| Compound | Space group | System | Method | Remark | Result | measured |
|---|---|---|---|---|---|---|
| Cd₃MgSSe₃ | R3m | +1% biaxial strain in the (0001) plane | PET-OMat-S (machine-learned potential) | without LO-TO splitting | highest Γ-point phonon frequency 289 cm^-1 | - |
| Mg2SnSiN4 | I-42m | - | PBEsol+D3(BJ) | doubtful: it includes the strain energy of another functional's geometry | formation energy from the elements -0.88 eV per atom | - |
| HgTe | F-43m | +3% uniaxial strain along [111] | DFT-LDA | - | strain energy Es 5.092 meV atom⁻¹; uniaxial stress (tension positive) 1.773 GPa | - |
| VHfAgO₅ | C2/c | - | HISS | - | calculated smallest direct gap 4.441 eV | - |
| InSeS | P2₁/c | - | revTPSS | doubtful: it includes the strain energy of another functional's geometry | formation energy from the elements -0.39 eV per atom | - |
| Pt₂RhTa | P4/mmm | - | GGA-PBEsol | - | formation energy from the elements -0.69 eV per atom | - |
| AlZnCuNi | F4̄3m | - | PET-OMat-S (machine-learned potential) | - | formation energy from the elements -0.31 eV per atom | - |
| Zn₂Cd₂MgTe₅ | Imm2 | - | r2SCAN meta-GGA | - | lowest zone-center optical phonon frequency (negative if imaginary) 31.33 cm^-1; average lattice thermal conductivity at room temperature 5.070 W/(m K); mean κ_lat of the monoisotopic crystal at room temperature 5.190 W/(m K) | - |
| Bi₂Cd₂NaK | P4mm | on the lattice of KNaMg2Bi2 | r2SCAN meta-GGA | without LO-TO splitting | highest Γ-point phonon frequency 137 cm^-1 | - |
| Sr₂Ge₄Sb₃As | Cm | - | PET-OMAD-S (machine-learned potential) | - | lowest zone-center optical phonon frequency (negative if imaginary) 45.64 cm^-1 | - |
| ZnCdN12 | P1 | - | WC | doubtful: it includes the strain energy of another functional's geometry | formation energy from the elements 0.40 eV per atom | - |
| L12 AgPd₃ | - | -1.5% biaxial strain in the (001) plane | r2SCAN meta-GGA | - | calculated energy gap 0.00 eV | - |
| Ta6CSb | R-3 | - | optB88-vdW | - | average volume per atom 17.2 A^3/atom | - |
| CaPbSe2 | Cmmm | - | HSE06 hybrid DFT | - | calculated energy gap 1.08 eV | - |
| ω-titanium | - | -1.5% uniaxial strain along [0001] | HSE06 hybrid DFT | - | lowest zone-center optical phonon frequency (negative if imaginary) 112.2 cm^-1 | - |
| MgCa₂N₂ | C2/m | +0.5% biaxial strain in the (001) plane | GGA-PBEsol | - | strain energy Es 0.411 meV atom⁻¹; ⟨σ∥⟩ (tension positive) 0.769 GPa | - |
| zinc-blende indium phosphide | F4̄3m | - | WC | - | calculated energy gap 0.50 eV | band gap 1.35 eV (cubic (-43m)) |
| InSc₂N₃ | P3̄m1 | -3.6% biaxial strain in the (0001) plane, other dimensions held | r2SCAN meta-GGA | - | mean distance to the closest neighbouring atom 2.211 Å; minimum first-shell distance around Sc 2.196 Å; longest Sc bond length in the first coordination shell 2.221 Å | - |
| Sb₄SeTe₅ | C2/m | - | r2SCAN+D3(BJ) | - | average volume per atom 31.9 A^3/atom | - |
| WOF₃ | Cmcm | +2.4% biaxial strain in the (100) plane, other dimensions held | optB88-vdW | - | density of states within about 0.2 eV of the Fermi energy 0.892 states/eV per atom; strain energy Es 18.48 meV atom⁻¹; ⟨σ∥⟩ (tension positive) 8.966 GPa | - |
| AlYCO | P6₃mc | - | vdW-DF2 | - | formation energy from the elements -1.96 eV per atom | - |
| Y₄Sr₃O₉ | R3 | - | r2SCAN meta-GGA | - | εs 16.0 | - |
| In₃BN₂P₂ | P4̄m2 | - | GGA-PBEsol | without LO-TO splitting | highest Γ-point phonon frequency 635 cm^-1 | - |
| RuWMo₄ | P4/mmm | - | MACE-MPA-0 (machine-learned potential) | - | formation energy from the elements 0.10 eV per atom | - |
| LaSbO4 | C2/c | on the lattice of LaBiO4 | HSE06 hybrid DFT | - | calculated smallest direct gap 3.892 eV | - |
| Al₃P₂As | Imm2 | -0.8% biaxial strain in the (001) plane | GGA-PBEsol | without LO-TO splitting | highest Γ-point phonon frequency 436 cm^-1 | - |
| Zn₃AgZr₄ | P4/mmm | - | PET-OMat-S (machine-learned potential) | - | Voigt–Reuss–Hill shear modulus 33.73 GPa; Young's modulus E in the Hill approximation 91.24 GPa; elastic modulus C11 121.8 GPa; elastic modulus C12 92.00 GPa; elastic modulus C13 94.61 GPa; elastic modulus C33 121.8 GPa | - |
| Bi₂Mg₂Ba | I4/mmm | - | r2SCAN meta-GGA | - | hole conductivity effective mass (directional harmonic mean) 0.184 m0 | - |
| Al₂MgGeN₄ | I4̄ | - | GGA-PBEsol | without LO-TO splitting | highest Γ-point phonon frequency 714 cm^-1 | - |
| GaInSb₂ | Pmm2 | - | HSE06 hybrid DFT | without LO-TO splitting | highest Γ-point phonon frequency 153 cm^-1 | - |
| MnCd₂S₃ | P6₃mc | +2% biaxial strain in the (11-20) plane | GGA-PBEsol | not the ground state | magnetic moment per atom 0.83 Bohr magnetons per atom | - |
| InPSSe₃ | P1 | - | HSE06+BSE | - | refractive index n at 589 nm with electron-hole interaction 2.873 | - |